orthorhombic Sb2Se3 (Pnma), Ca on Sb's site, on the 4c site with 6 Se neighbours at a mean 2.95 Å
functional: r2SCAN+rVV10 with HSE06 band edges
remark: this method missed its lab check
ε(-1/+1) − E_v: 0.32 eV
E_c − ε(-1/+1): 1.10 eV

B1 MgO, Zr(Mg) center, charge +1, spin 1/2, about D4h symmetry, nucleus: O with 5 Mg at 2.06 to 2.14 Å and 1 Zr at 2.18 Å, 2.18 Å from the atom with the most spin, mean of 4 alike
functional: DD-PBE0 on HSE06 geometries
¹⁷O isotropic hyperfine coupling constant: -1.13 MHz
anisotropic ¹⁷O hyperfine coupling constant b (A∥ = a + 2b): -6.83 MHz
¹⁷O quadrupolar coupling constant C_Q: -0.86 MHz
∫(ρ↑ − ρ↓) dV over the atom's Voronoi cell: 0.059 electrons

monoclinic ZrO₂, V(O)–Si(Zr), charge -1, spin 1/2, on the O site with 3 Zr at a mean 2.09 Å, about C1 symmetry, nucleus: Zr with 7 O at 2.04 to 2.29 Å, 3.41 Å from the atom with the most spin
functional: hybrid DFT (HSE06)
remark: the isotropic part is numerically unsure by about 3 MHz; the isotropic part lacks core polarization
smallest-magnitude principal value of the ⁹¹Zr hyperfine tensor: -8.33 MHz
intermediate-magnitude principal value of the ⁹¹Zr hyperfine tensor: -9.30 MHz
largest-magnitude principal value of the ⁹¹Zr hyperfine tensor: -11.8 MHz

amorphous indium gallium zinc oxide with an atomic ratio of In:Ga:Zn = 2:1:1, H on metal at an O vacancy holding one H (charge -1; with two electrons trapped on metals)
functional: HSE06 on r2SCAN geometries
remark: such values missed their lab check, which had only other elements; a learned potential made the glass; most sites may ionize in a larger cell; some sites aren't minima in HSE06; some sites include a lasting rearrangement of the glass; most sites are probably less stable than at charge +1
²H C_Q magnitude (mean of 34 sites): 0.061 MHz
minimum magnitude of the ²H quadrupolar coupling constant C_Q over 34 sites: 0.026 MHz
²H quadrupole coupling e²qQ/h (C_Q), largest magnitude among 34 sites: 0.096 MHz
²H C_Q magnitude std. dev. (1σ, 34 sites): 0.019 MHz
²H NQCC magnitude abs(C_Q), averaged over the 3 sites where it is bonded to 1 In: 0.057 MHz
²H NQCC magnitude abs(C_Q), averaged over the 5 sites where it is bonded to 2 In: 0.053 MHz

AlN with dual cation substitution by Sr (4.17%) and Ge (4.17%) in the layered-hexagonal (h-BN-type) phase, layers held planar, cell and ions relaxed to zero stress, single Al₄₄Sr₂Ge₂N₄₈ SQS cell
functional: DFT (r2SCAN)
remark: the same calculation in HSE06 missed its lab check
computed band gap (counting any defect levels): 2.90 eV

initially bare monoclinic HfO2(-111), after adding 10.7 HF per nm², one impact of a neutral 50 eV Ar atom, perpendicular impact, aimed 1.26 Å laterally from a H atom lying 0.3 Å beneath the top and 1.79 Å from a F atom 0.2 Å beneath the top, 0 K slab
functional: r2SCAN molecular dynamics
remark: not checked against measurements; the total energy wasn't well conserved; one trajectory, not a mean
kinetic energy E_k of Ar after scattering from the surface: 6.61 eV
ratio of outgoing to incoming kinetic energy for scattered argon: 13.2 %
kinetic energy of the HF ejected from the front: 4.51 eV
rotational and vibrational kinetic energy of the HF ejected from the front (as it comes clear): 2.00 eV

gas-phase reaction of WO₂Cl₂ with CH₃CH(CH₃)OH giving WO₂(CH₃CH(CH₃)O)Cl and HCl
functional: CCSD(T)//ωB97X-D3(BJ)
remark: the same calculation in ωB97M-V missed its lab check on transition metals' reaction enthalpies
reaction enthalpy ΔH_r (298 K): -13.1 kJ mol⁻¹

Si0.5Ge0.5(100), with OH on each dimer's Si and H on its Ge, on alternate sides of the row, band of the O-H stretch of OH bonded to Si (3 modes per cell) at the reacting site before the step O-H* + SiMe3(NMe2) → O-SiMe3* + HNMe2, 1.2 nm² cell
functional: DFT (PBEsol)
remark: one random arrangement of the alloy
intensity-weighted band centre (harmonic): 3692 cm⁻¹

Pd₂Si (P6̄2m), diffusion of interstitial helium, transport along [001], the axis of lowest mobility
functional: r2SCAN+rVV10 + harmonic transition-state theory on rescaled r2SCAN geometries and vibrations
remark: not checked against measurements
log₁₀[D(100 °C)/(m² s⁻¹)]: -33.2
log₁₀[D(400 °C)/(m² s⁻¹)]: -20.9
log₁₀[D(800 °C)/(m² s⁻¹)]: -15.2
effective activation energy of diffusivity, −k_B d(ln D)/d(1/T), at 400 °C: 2.04 eV
log10 of the diffusion pre-exponential factor D_0 (m²/s) at 400 °C: -5.6

interstitial H near the SiO₂/4H-SiC interfaces on both polar faces (model 3), 0.1 Å into the amorphous SiO2 from interface 2, the C face, (000-1), of 4H-SiC against SiO2, bonded to 1 C at charge +1, bonded to 1 Si at charge -1
functional: hybrid DFT (HSE06)
remark: one site in one model
integrated spin density in charge state +1: 0.00 μB
shortest bond length of the H atom, to C, charge state +1: 1.080 Å
partial charge of the hydrogen atom from intrinsic atomic orbitals, charge state +1: 0.19 e

IM2 in NH₃-assisted H2O cleavage of the Ge–Si bond of the SiGe model cluster GeH(SiH₃)(OH)–SiH₃ in water, 3 further explicit waters, etchant at 1 mol/L, associative path; at this point: with the bond broken and a new group on the center
functional: ωB97M-V/SMD//B3LYP-D4
charge of the central Ge in Knizia's intrinsic atomic orbital scheme: 0.99 e
charge of the departing Si atom in the intrinsic atomic orbital basis: -0.29 e

amorphous indium gallium zinc oxide with an atomic ratio of In:Ga:Zn = 5:1:3, O atom (bonded to 2 In and 2 Zn; 2.59 Å from the defect) at interstitial H (charge -1; as H on metal; nearest metals In at 1.8 Å, In at 1.9 Å, Zn at 2.7 Å, Zn at 3.4 Å and In at 3.4 Å)
functional: DFT (r2SCAN)
remark: such values missed their lab check; a learned potential made the glass; usually not the lowest form at this charge; includes a lasting rearrangement of the glass
nuclear quadrupole coupling constant C_Q of ¹⁷O: -0.82 MHz
asymmetry parameter η of the electric field gradient tensor: 0.76